| Formula | Space group | Functional | Result |
|---|---|---|---|
| Y2Pt6Si | C2/m | r2SCAN | imaginary part of the interband dielectric function at 3 eV 14; imaginary part of the interband dielectric function at 5 eV 7.5 |
| Sc4PdZn3 | P4/mmm | r2SCAN | imaginary part of the interband dielectric function at 0.5 eV 25; imaginary part of the interband dielectric function at 0.75 eV 19; imaginary part of the interband dielectric function at 1 eV 19; imaginary part of the interband dielectric function at 1.25 eV 18; imaginary part of the interband dielectric function at 1.5 eV 15; imaginary part of the interband dielectric function at 2 eV 13 |
| La2MgNi3P4 | P-4m2 | r2SCAN | imaginary part of the interband dielectric function at 0.5 eV 46; imaginary part of the interband dielectric function at 0.75 eV 27; imaginary part of the interband dielectric function at 1 eV 20; imaginary part of the interband dielectric function at 1.25 eV 16; imaginary part of the interband dielectric function at 1.5 eV 15; imaginary part of the interband dielectric function at 2 eV 14 |
| LaMgPd | Pmma | r2SCAN | imaginary part of the interband dielectric function at 3 eV 8.8; imaginary part of the interband dielectric function at 5 eV 5.7 |
| Sc6RhAs2 | P-62m | r2SCAN | imaginary part of the interband dielectric function at 3 eV 11; imaginary part of the interband dielectric function at 5 eV 7.8 |
| Ga3Bi2 | R-3c | r2SCAN+rVV10 | imaginary part of the interband dielectric function at 0.5 eV 98; imaginary part of the interband dielectric function at 0.75 eV 66; imaginary part of the interband dielectric function at 1 eV 54; imaginary part of the interband dielectric function at 1.25 eV 37; imaginary part of the interband dielectric function at 1.5 eV 33; imaginary part of the interband dielectric function at 2 eV 35 |
| MnFeCo2 | P4/mmm | r2SCAN | imaginary part of the interband dielectric function at 3 eV 20; imaginary part of the interband dielectric function at 5 eV 6.0 |
| La3PdAu2 | Cmmm | r2SCAN | imaginary part of the interband dielectric function at 3 eV 6.9; imaginary part of the interband dielectric function at 5 eV 12 |
| YAg2Al2 | I4/mmm | r2SCAN | imaginary part of the interband dielectric function at 3 eV 14; imaginary part of the interband dielectric function at 5 eV 5.5 |
| Ta6NbPt | Amm2 | r2SCAN | imaginary part of the interband dielectric function at 3 eV 13; imaginary part of the interband dielectric function at 5 eV 14 |
| HfTiNbPt | P4mm | r2SCAN | imaginary part of the interband dielectric function at 3 eV 12; imaginary part of the interband dielectric function at 5 eV 10 |
| Ca3PdAg2 | Cmmm | r2SCAN | imaginary part of the interband dielectric function at 0.5 eV 15; imaginary part of the interband dielectric function at 0.75 eV 11; imaginary part of the interband dielectric function at 1 eV 16; imaginary part of the interband dielectric function at 1.25 eV 20; imaginary part of the interband dielectric function at 1.5 eV 20; imaginary part of the interband dielectric function at 2 eV 6.2 |
| Ba2PdGa2 | C2/m | r2SCAN | imaginary part of the interband dielectric function at 3 eV 8.5; imaginary part of the interband dielectric function at 5 eV 3.4 |
| Pt5Al | Cmmm | r2SCAN | imaginary part of the interband dielectric function at 0.5 eV 85; imaginary part of the interband dielectric function at 0.75 eV 66; imaginary part of the interband dielectric function at 1 eV 49; imaginary part of the interband dielectric function at 1.25 eV 39; imaginary part of the interband dielectric function at 1.5 eV 38; imaginary part of the interband dielectric function at 2 eV 29 |
| Sr3Zn2As4 | C2/m | r2SCAN+rVV10 | imaginary part of the interband dielectric function at 0.5 eV 0.77; imaginary part of the interband dielectric function at 0.75 eV 0.60; imaginary part of the interband dielectric function at 1 eV 1.0; imaginary part of the interband dielectric function at 1.25 eV 1.3; imaginary part of the interband dielectric function at 1.5 eV 1.9; imaginary part of the interband dielectric function at 2 eV 2.5 |
| La4ScZn5 | P4/mmm | r2SCAN | imaginary part of the interband dielectric function at 0.5 eV 75; imaginary part of the interband dielectric function at 0.75 eV 47; imaginary part of the interband dielectric function at 1 eV 34; imaginary part of the interband dielectric function at 1.25 eV 34; imaginary part of the interband dielectric function at 1.5 eV 29; imaginary part of the interband dielectric function at 2 eV 19 |